Simulation summary

formula & space group & theory & result \\
\hline
hafnium chromium antimonide (HfCrSb4) & #8 & r²SCAN & elastic modulus c44 56.6 GPa; elastic modulus c55 27.2 GPa; elastic modulus c66 35.5 GPa; elastic modulus c15 1.8 GPa; elastic modulus c25 -8.5 GPa; elastic modulus c35 -1.7 GPa \\
SrZnGa3 & I4mm & r²SCAN & Sr 4d projected DOS at the Fermi level (states/eV per Sr atom) 0.28; Zn 3d projected DOS at the Fermi level (states/eV per Zn atom) 0.012; Ga 4s projected DOS at the Fermi level (states/eV per Ga atom) 0.050; Ga 4p projected DOS at the Fermi level (states/eV per Ga atom) 0.31 \\